When a Zn atom (neighbours O at 1.94, 2.04 and 2.06 Å; nearest metal Ga at 2.76 Å; 1.94 Å from the defect) at an O vacancy (charge +1; the missing O was bonded to 1 Ga and 2 Zn; nearest metals Ga at 1.6 Å, Zn at 1.9 Å, Ga at 3.0 Å, Zn at 3.2 Å and Ga at 3.7 Å) in amorphous InGaZnO4 of low density (5.53 g/cm³) is calculated with LAK on r2SCAN geometries (remark: not checked against measurements; a learned potential made the glass; the isotropic part lacks core polarization; this form is never the stable one in HSE06), the isotropic ⁶⁷Zn hyperfine coupling constant is 321 MHz, the smallest-magnitude principal value of the ⁶⁷Zn hyperfine tensor is 310 MHz, the ⁶⁷Zn HFC tensor principal value of intermediate magnitude is 311 MHz and the ⁶⁷Zn HFC tensor principal value of greatest magnitude is 342 MHz.